[rev-vdW-DF2] otherwise hydrogen-terminated Si(110) surface, band of the bend of SiH bonded to Si (mixed with the bend of SiH bonded to three Si; one mode per cell) at the reacting site after the step SiH3* → SiH* + H2(g) (at two bonded surface atoms (Si-SiH3 and Si-H)), 1.3 nm² surface cell (remark: not checked against measurements; the product may have lower forms): infrared intensity (per cell, field normal to the surface) = 0.3 km/mol
[r2SCAN+rVV10] SiO2(101) (α-cristobalite, 4.9 single silanols/nm²), band of the O-H stretch of hydrogen-bonded OH bonded to Si (one mode per cell) at the reacting site after the step O-H* + InMe3 → O-InMe2* + CH4, 1.6 nm² surface cell (remark: not checked against measurements; the product may have lower forms): infrared intensity (per cell, field normal to the surface) = 6.5 km/mol